ScZrCoIr [F$\bar{4}$3m]; r²SCAN + SOC; spin part of the magnetisation 0.18 T
TiIrSn [F$\bar{4}$3m]; r²SCAN + SOC; spin part of the magnetisation 0.19 T
CuNi5Se8 [F-43m]; r²SCAN + SOC; spin part of the magnetisation 0.07 T
VFe$_{5}$Si$_{4}$ [P4/mmm]; r²SCAN + SOC; spin part of the magnetisation 0.06 T